DFT results

copper diffusing along a symmetric Σ3 (112)[1-10] tilt boundary in FCC aluminum / RPBE (remark: the same calculation in r2SCAN missed its lab check; may depend on the cell's width) / activation energy difference relative to bulk diffusion, along the easiest direction -0.48 eV / effective boundary activation energy with segregation, Qgb + E_seg, minus the bulk activation energy (lowest-Q direction) -0.67 eV
Al self-diffusion along the coherent interface of Al(111) with Ti-terminated TiN(111), matched at 1:1 surface cells, rotated by 0°, TiN strained by -5.6% and -5.6% / DFT-PBEsol (remark: the same calculation in r2SCAN missed its lab check; an idealized interface; may depend on the cell's width; the saddle lies below the minimum in this method, so it's no true barrier) / activation energy difference relative to bulk diffusion, along the easiest direction 0.00 eV
Cu self-diffusion along the Σ9 (111)/(-1-15)[1-10] asymmetric tilt grain boundary in fcc Cu / RPBE (remark: the same calculation in r2SCAN missed its lab check; may depend on the cell's width) / activation energy difference relative to bulk diffusion, along the easiest direction -0.79 eV
Mo self-diffusion along the Σ3 (112)[1-10] symmetric tilt grain boundary in bcc Mo / RPBE (remark: the same calculation in r2SCAN missed its lab check; may depend on the cell's width) / activation energy difference relative to bulk diffusion, along the easiest direction -0.49 eV
Rh self-diffusion along the coincidence interface of Rh(111) with N-terminated WC-type TaN(0001), commensurate 16:13 interface supercell, rotated 13.9°, TaN strained 1.5%/1.5% / RPBE (remark: the same calculation in r2SCAN missed its lab check; an idealized interface; may depend on the cell's width) / activation energy difference relative to bulk diffusion, along the easiest direction -1.94 eV